Computed values

AgFe (101) surface [No. 123]; r2SCAN; work function φ: 4.5 eV
Co4Fe4C (103) surface [No. 139]; r2SCAN; work function φ: 4.4 eV